Computed values

According to r²SCAN, an O atom (bonded to 1 In, 1 Ga and 1 Zn; 2.80 Å from the defect) at an O vacancy holding two H (charge +2; as one H on metal and a hydroxyl; the missing O was bonded to 2 Ga and 1 Zn; nearest metals Ga at 1.8 Å, Zn at 1.9 Å, Ga at 2.4 Å, In at 2.8 Å and Zn at 3.6 Å) in amorphous InGaZnO4 quenched at 270 K/ps (remark: such values missed their lab check; a learned potential made the glass; includes a lasting rearrangement of the glass) has a ¹⁷O NMR quadrupolar coupling parameter C_Q of 4.95 MHz and an asymmetry parameter η of the electric field gradient tensor of 0.36.
At the r²SCAN level, an O atom (bonded to 3 Ga at 1.87 to 1.90 Å) in amorphous In-Ga-Zn oxide (In:Ga:Zn = 3:1:1) (defect-free, quenched sample 3) (remark: such values missed their lab check; a learned potential made the glass) shows a ¹⁷O NMR quadrupolar coupling parameter C_Q of 6.29 MHz and an asymmetry parameter η of the electric field gradient tensor of 0.05.
According to r²SCAN, an O atom (bonded to 4 Ga at 1.86 to 2.13 Å) in amorphous Ga2O3 (pristine, quenched model 1) (remark: such values missed their lab check; a learned potential made the glass) has a ¹⁷O NMR quadrupolar coupling parameter C_Q of 3.06 MHz and an asymmetry parameter η of the electric field gradient tensor of 0.68.
According to r²SCAN, an O atom (bonded to 1 In and 3 Zn; 3.90 Å from the defect) at an O vacancy (charge +2; the missing O was bonded to 1 In, 1 Ga and 2 Zn; nearest metals Zn at 1.9 Å, Ga at 2.0 Å, In at 2.0 Å, Zn at 2.7 Å and Zn at 3.7 Å) in amorphous In-Ga-Zn oxide (In:Ga:Zn = 2:1:1) (remark: such values missed their lab check; a learned potential made the glass; includes a lasting rearrangement of the glass) has a ¹⁷O NMR quadrupolar coupling parameter C_Q of -2.01 MHz and an asymmetry parameter η of the electric field gradient tensor of 0.75.